Q: What does optB88-vdW//rev-vdW-DF2 give for the reaction SiBr2I* → SiBr2* + I* on Si-terminated ZrSi2(021) (axes c < a < b) (remark: the same calculation in rev-vdW-DF2 missed its lab check)?
A: The reaction barrier measured from the adsorbed reactant is 0.00 eV.

Task: estimate the HSE06 on r2SCAN geometries result for an O atom (bonded to 1 In and 2 Ga; 3.36 Å from the defect) at interstitial H (charge -1; as H on metal; nearest metals Zn at 1.6 Å, In at 1.9 Å, Ga at 2.8 Å, In at 2.9 Å and In at 2.9 Å) in a-In–Ga–Zn–O with cation ratio In:Ga:Zn = 1:2:1 (remark: such values missed their lab check; a learned potential made the glass; usually not the lowest form at this charge).
Answer: ¹⁷O quadrupole coupling C_Q (eQV_zz/h) 5.41 MHz

Q: What does PBE0-D3(BJ)//ωB97X-D3(BJ) give for an intermediate species formed as NbCl₅ and N₂H₄ undergo gas-phase protonolysis to Nb(NH₂NH)Cl₄ and HCl (spin singlet, having only the reactant's H-N and the product's Nb-N among the reacting bonds) (remark: not checked against measurements)?
A: The H_rel (298 K, separated reactants as zero) is -34.3 kJ mol⁻¹.

Task: estimate the DFT (LDA) result for indium- and tungsten-doped TiO₂ anatase (2 In and 1 W in place of titanium in 8 formula units) (minimum-energy configuration among those examined, symmetry P1, at zero applied stress, ideal anatase axes ordered a ≤ b) (remark: not checked against measurements; the cell is polar, so this may be a frozen ferroelectric's response; includes local shifts around the defects).
Answer: ionic polarization P_ion (nominal charges) 5.0 μC cm⁻²